[PBE0@PBE] ZrHf2S6 (C2/m, monoclinic), -1.5% (001) biaxial strain: calculated band gap = 2.21 eV
[DFT-PBE] Cr3Ge (Pm-3n): electronic DOS in a window of about ±0.2 eV centered on the Fermi energy = 0.772 states/eV per atom, structural energy difference relative to the Pm-3m form = -268.7 meV per atom
[DFT-PBEsol] Ga2YLaO6 (Fm-3m, cubic): calculated band gap = 2.96 eV
[DFT-r2SCAN] W2CdMgO8 (P2, monoclinic), uniaxial strain ∥ [001]: +1.2% (remark: doubtful): hole effective mass (harmonic mean over directions) = 2.289 m₀
[SevenNet-l3i5 (machine-learned potential)] Si2GeO6 (C222, orthorhombic), +2.4% (100) biaxial strain: cell volume per atom = 15.2 Å³/atom
[DFT-HSE06] GaIn3Te2Se2 (F222, orthorhombic), [001] axis strained by +2%, remaining dimensions unchanged: calculated band gap = 0.47 eV
[PET-OMat-S (machine-learned potential)] Pd2Co2GeSi3 (Pm, monoclinic) (remark: without LO-TO splitting): ω_max(Γ) = 392 1/cm
[DFT-PBE] PtCo2Fe3 (Imma, orthorhombic): cell volume per atom = 12.4 Å³/atom